Computed values

1. amorphous InGaZnO4, Zn atom (bonded to 3 O; to 5 O without the defect; 2.45 Å from the defect) at an O vacancy (charge +2; the missing O was bonded to 1 In and 3 Zn; nearest metals Zn at 2.2 Å, In at 2.2 Å, Zn at 2.4 Å, Zn at 2.5 Å and Zn at 3.3 Å): r²SCAN (remark: such values missed their lab check; a learned potential made the glass) C_Q (e²qQ/h) of ⁶⁷Zn 51.9 MHz, η$_Q$ 0.42